crystal, symmetry, case, theory, remark, result
PbBaS2, Pm, -, DFT-PBEsol, -, formation energy from the elements -1.36 eV atom⁻¹
Bi2Au3K2Cs, R-3m, on the lattice of CsRb2Au3Bi2, hybrid DFT (HSE06), -, calculated smallest direct gap 1.446 eV
Sn2RbCsO3, R-3m, -1.6% biaxial strain in the (10-10) plane, DFT (LDA), -, cell volume per atom 22.8 A^3/atom
SnCdBa, Imm2, -, rev-vdW-DF2, -, electronic density of states near the Fermi level (within about 0.2 eV) 0.349 states/eV per atom
InAl2Co4Mn, Pmmm, -, DFT (r2SCAN), doubtful, cell volume per atom 12.5 A^3/atom
Mg6ZrO8, Fm-3m, -, DFT-PBEsol, -, cell volume per atom 10.5 A^3/atom
Ga2Ag2Te3S, C2, -, MS-PBEl, -, m_h* (harmonic average over directions) 0.179 m_e
SnTaSSe3, P3m1, -, HSE06+D3(BJ), -, formation energy from the elements -0.56 eV atom⁻¹